First-principles data

a single W adatom on Si(100)-(2×1), with one F on each dimer atom, including any reaction with the surface by rev-vdW-DF2 (remark: the same calculation in r2SCAN+rVV10 missed its lab check; it reacts with the surface, and a lower structure may well be missing) → binding energy relative to the free atom (positive = bound) 4.96 eV